{"formula": "monoclinic Si6Ge3CSn2", "sg": "Cm", "case": "-2.25% biaxial strain in (001), no Poisson relaxation", "xc": "DFT-PBE", "density of states within about 0.4 eV of the Fermi level [states/eV per atom]": 0.136, "energy relative to the unstrained cell [meV/atom]": 12.35, "mean in-plane stress, positive in tension [GPa]": -4.102}